When a sulfur dopant on a phosphorus site (next to 2 Ga and 2 In) in orthorhombic In2GaAlP4 (Amm2) (sublattice concentration 1/24) is calculated with HSE06 hybrid DFT (remark: doubtful: it includes the strain energy of another functional's geometry), the substitutional energy is 0.73 eV.
When tetragonal TaTiMn4Al2 (P4/mmm) is calculated with SevenNet-0 (machine-learned potential), the volume per atom is 13.4 Å^3/atom.
We ran r²SCAN+rVV10 on the (100) surface of tetragonal Mn3Co4Ga (I4/mmm) (film 7.9 angstroms in thickness) and found that its magnetization M is 1.97 Bohr magnetons per atom.
We ran r2SCAN meta-GGA on a neutral zinc monovacancy (site 1 of 4) in trigonal Mg3RuZn8 (P3m1) (36-atom supercell, elemental reference states) and found that its defect formation enthalpy ΔHf is 0.90 eV.